Crystal & Case & Method & Remark & Product-state length of the new Cl-La bond [Å] \\
\hline
LaF$_3$ (0001) surface & ligand transfer F* + SiHCl3 → Cl* + SiHFCl2, which hands Cl to a top La atom (originally bonded to 9 F), cell area 1.33 nm² & r2SCAN+rVV10 & other bonds change too & 2.92 \\